{"compound": "ordered InSe0.5S0.5", "system": "antimony substitutional on selenium (Sb_Se) in a sheet, substitution level 1/8", "method": "optB86b-vdW", "remark": "doubtful: it includes the strain energy of another functional's geometry", "substitution energy [eV]": 2.2}
{"compound": "In3P2Sb", "space_group": "P3m1", "system": "Si substituting for Sb, 1 in 4", "method": "WC", "remark": "doubtful: it includes the strain energy of another functional's geometry", "substitution energy [eV]": 0.6}
{"compound": "cubic indium nitride", "system": "lead substitutional on indium (Pb_In), substitution level 1/16", "method": "revPBE+D3(BJ)", "remark": "doubtful: it includes the strain energy of another functional's geometry", "substitution energy [eV]": 1.6}
{"compound": "In2Ga3AlN6", "space_group": "P3m1", "system": "Se substituting for N (site 3 of 6), 1 in 24", "method": "PBEsol", "remark": "doubtful", "substitution energy [eV]": 1.8}
{"compound": "cesium hexachlororhenate", "space_group": "No. 225", "system": "selenium substitutional on chlorine (Se_Cl), substitution level 1/24", "method": "MACE-MPA-0 (machine-learned potential)", "substitution energy [eV]": 1.7}
{"compound": "spinel germanium nitride", "system": "gallium substitutional on germanium (Ga_Ge) (4-fold site), substitution level 1/12", "method": "LDA", "substitution energy [eV]": 0.8}
{"compound": "YCuAs2", "space_group": "No. 129", "system": "tin substitutional on arsenic (Sn_As) (4-fold site), substitution level 1/16", "method": "r2SCAN", "remark": "doubtful: it includes the strain energy of another functional's geometry", "substitution energy [eV]": 1.8}
{"compound": "GaAlO3", "space_group": "No. 148", "system": "tin substitutional on aluminum (Sn_Al), substitution level 1/8", "method": "LDA", "remark": "doubtful: it includes the strain energy of another functional's geometry", "substitution energy [eV]": 6.8}
{"compound": "ordered Hg0.5Zn0.5S", "space_group": "No. 186", "system": "selenium substitutional on sulfur (Se_S) (next to 1 Hg and 3 Zn), substitution level 1/16", "method": "LDA", "remark": "doubtful: it includes the strain energy of another functional's geometry", "substitution energy [eV]": 0.3}
{"compound": "Th2SiGeO8", "space_group": "No. 119", "system": "boron substitutional on germanium (B_Ge), substitution level 1/4", "method": "r2SCAN", "substitution energy [eV]": 0.9}
{"compound": "ordered Mg0.5Zn0.5O", "space_group": "No. 166", "system": "bismuth substitutional on zinc (Bi_Zn), substitution level 1/8", "method": "r2SCAN", "substitution energy [eV]": 5.3}
{"compound": "copper", "system": "substitutional gold impurity (Au_Cu), substitution level 1/27", "method": "PBE", "substitution energy [eV]": 0.0}